First-principles data

r2SCAN meta-GGA gives monoclinic Sr3Au4Ga2 in C2/m a bulk modulus of 55 GPa. r2SCAN+rVV10 predicts that monoclinic ordered MnSe1.5S0.5 in Pm has a shear modulus of 20.7 GPa, a Young's modulus of 52.3 GPa, a Poisson ratio of 0.26, a density of 5.19 g/cm³, a hydrostatic bulk modulus of 27.7 GPa and a universal anisotropy index of 4.1. r2SCAN+rVV10 gives monoclinic HgUI4 in C2/c a net magnetic moment of 0.00 μB/atom. r2SCAN+U+rVV10 gives trigonal TlSrMnBr6 in P-3 a sizes of spin moments (with spin-orbit coupling, Mn) of 4.44 μB. r2SCAN+U gives Ca2NbVO6 in P-1 a net magnetic moment of 0.00 μB/atom. r2SCAN meta-GGA gives rhombohedral Sc4NiPt2Ag in R-3m a volume of 17.7 Å³/atom. r2SCAN meta-GGA predicts that tetragonal MgRhGe in I4/mmm has an absorption of a small sphere in water (400 to 700 nm) of 15 μm²/μm³ and an absorption of a small sphere in water (700 to 1350 nm) of 7.4 μm²/μm³. HSE06 hybrid DFT gives rhombohedral ordered Cd0.5Zn0.5Te0.5Se0.5 in R3m a calculated least direct gap of 1.65 eV, a calculated band gap with spin-orbit coupling of 1.38 eV and a calculated least direct gap with spin-orbit coupling of 1.38 eV. r2SCAN meta-GGA gives monoclinic Y3Ni4Zn2 in C2/m a mean Bader basin volume (Y) of 16.3 Å³, a mean Bader basin volume (Ni) of 18.5 Å³ and a mean Bader basin volume (Zn) of 17.3 Å³. r2SCAN meta-GGA gives orthorhombic ordered Ba0.5Ca0.5CdF4 in Pmmm a mean Bader charge (Ba) of 1.70 e, a mean Bader charge (Ca) of 1.70 e, a mean Bader charge (Cd) of 1.53 e and a mean Bader charge (F) of -0.81 e. r2SCAN meta-GGA predicts that tetragonal MgNi4P3 in P4/mmm has a plasma frequency of 4.82 eV, a rms Fermi velocity of 4.65 ×10⁵ m/s, a resistivity times mean free path of 10.3 ×10⁻¹⁶ Ω m², a lowest plasma frequency of 3.86 eV, a highest plasma frequency of 5.23 eV and a resistivity times mean free path along best axis of 8.90 ×10⁻¹⁶ Ω m². r2SCAN meta-GGA gives Zr2Zn16In in R3m a plasma frequency of 3.81 eV, a rms Fermi velocity of 6.09 ×10⁵ m/s, a resistivity times mean free path of 21.7 ×10⁻¹⁶ Ω m², a lowest plasma frequency of 3.69 eV, a highest plasma frequency of 4.03 eV and a resistivity times mean free path along best axis of 20.1 ×10⁻¹⁶ Ω m². r2SCAN+rVV10 gives tetragonal BaAg6Bi2 in P4/mmm a quadrupole coupling size (Bi) of 557 MHz and a highest NQR line (Bi) of 92.8 MHz. r2SCAN meta-GGA predicts that tetragonal YB2C in P4_2/mbc has a permittivity at 633 nm (ε1) of 0.10 and a permittivity at 633 nm (ε2) of 7.3. r2SCAN meta-GGA gives rhombohedral Na3Ag3HgCl8 in R-3m an energy above hull of 11 meV/atom, a cohesive energy of 2.76 eV/atom, a density of 4.18 g/cm³ and a formation energy with spin-orbit coupling of -1.240 eV/atom. r2SCAN meta-GGA gives CaLaZn in I4mm a shear modulus of 20.0 GPa, a Young's modulus of 49.1 GPa, a Poisson ratio of 0.23, a density of 4.40 g/cm³, a hydrostatic bulk modulus of 30.1 GPa and a universal anisotropy index of 0.26.